Calculated properties

compound; case; method; remark; result
non-crystalline HfO2 with 6.7 surface OH groups per square nanometer; "reaction O-[C3H9Si]* + HfCp(OMe)3 → O-Hf(C5H5)(OMe)2* + [C3H9Si]OMe (HfCp(OMe)3 = (cyclopentadienyl)trimethoxohafnium) at a full inhibitor layer of (dimethylamino)trimethylsilane (bound by SiMe3(NMe2) + H* → SiC3H9* + C2H7N; 2.5 per nm²), less one molecule per cell,, lateral cell area: 1.19 nm²"; r²SCAN+rVV10; "not checked against measurements; from a constrained structure, not a true saddle; one patch of a glass that a learned potential made"; "saddle-point energy relative to the isolated reactants -0.36 eV; barrier height measured from the adsorbed state 1.27 eV"
4H-SiC(0001), with one OH on each top Si atom; reaction Mo(PhEt)2 → Mo(PhEt)* + PhEt (Mo(PhEt)2 = bis(ethylbenzene)molybdenum), 0.98 nm² cell; HSE06-D3(BJ)//r²SCAN+rVV10; "r2SCAN+rVV10 missed its lab check on barriers; a lower path may exist; crowded by its periodic images; on the hexagonally stacked one of this polytype's two terraces; the path was followed in a higher electronic state; the saddle covers only part of the step; the saddle may be that of another motion"; saddle-point energy relative to the isolated reactants 1.37 eV
bare TiN(100); "reaction Ru(acac)2(CO)2 → C12H13O6Ru* + H* (by C-H scission, with the H going to the surface's N; Ru(acac)2(CO)2 = bis(acetylacetonato)dicarbonylruthenium) at a full inhibitor layer of bis(dimethylamino)dimethylsilane (bound by SiMe2(NMe2)2 → SiC4H12N* + C2H6N*; 1.1 per nm²), less one molecule per cell,, 1.78 nm² cell"; rev-vdW-DF2//r²SCAN+rVV10; not checked against measurements; "saddle-point energy relative to the isolated reactants -2.35 eV; barrier height measured from the adsorbed state 1.13 eV; change in transition-state energy on inhibition, inhibited minus uninhibited, most favourable site on each surface -0.82 eV; ΔE, separated reactants → adsorbed products -2.55 eV"
amorphous MoO3 with 4.1 OH per nm² (a model of molybdenum's native oxide); "reaction O-H* + MoO2Cl2 → O-MoO2Cl* + HCl at a full inhibitor layer of ethanol (bound by EtOH + OH* → C2H5O* + H2O; 3.4 per nm²), less one molecule per cell,, 1.46 nm² cell"; ωB97M-V//r²SCAN+rVV10; "not checked against measurements; from a constrained structure, not a true saddle; one patch of a glass that a learned potential made"; "saddle-point energy relative to the isolated reactants 0.21 eV; barrier height measured from the adsorbed state 0.93 eV; change in transition-state energy on inhibition, inhibited minus uninhibited, most favourable site on each surface -0.11 eV"
bare (111) face of copper; "reaction Hf(NMe2)4 → C8H23HfN4* + H* (by C-H scission; Hf(NMe2)4 = tetrakis(dimethylamido)hafnium) at a full inhibitor layer of butyltrihydroxysilane (bound by Si(nBu)(OH)3 → SiC4H11O3* + ½ H2; 5.4 per nm²), lateral cell area: 1.48 nm²"; rev-vdW-DF2//r²SCAN+rVV10; "not checked against measurements; a surface atom is drawn up, over an unknown barrier; from a constrained structure, not a true saddle; the reference layer relaxed to a lower form"; "saddle-point energy relative to the isolated reactants 2.70 eV; barrier height measured from the adsorbed state 3.16 eV"
AlN(0001), with NH2 on three in four of the top Al atoms and NH3 on the rest, carrying the product of Mo(MeCp)(CO)2(NO) → Mo(MeCp)(CO)(NO)* + CO; reaction Mo(MeCp)(CO)(NO)* + H2 → MoH(CO)(NO)* + MeCpH, lateral cell area: 1.00 nm²; optB88-vdW//r²SCAN+rVV10; "not checked against measurements; the polar slab has an unscreened field; the reference surface relaxed to a lower form"; "saddle-point energy relative to the isolated reactants 1.31 eV; net reaction energy with reactants and products at infinite separation 1.82 eV"
bare Ru(0001); reaction Rh(acac)3 → Rh(acac)2* + acac* (Rh(acac)3 = tris(acetylacetonato)rhodium), 1.57 nm² cell; RPBE//r²SCAN+rVV10; "r2SCAN+rVV10 missed its lab check on barriers; from a constrained structure, not a true saddle"; saddle-point energy relative to the isolated reactants 1.95 eV
bare W(110); "reaction HfCp2Cl2 → C10H9Cl2Hf* + H* (by C-H scission; HfCp2Cl2 = dichlorobis(cyclopentadienyl)hafnium) at a full inhibitor layer of butanethiol (bound by BuSH → C4H9S* + ½ H2; 6.1 per nm²), 1.48 nm² cell"; optB88-vdW//r²SCAN+rVV10; "not checked against measurements; from a constrained structure, not a true saddle; the inhibitors move aside, over an unknown barrier"; "saddle-point energy relative to the isolated reactants 6.86 eV; barrier height measured from the adsorbed state 7.38 eV; change in transition-state energy on inhibition, inhibited minus uninhibited, most favourable site on each surface 8.40 eV"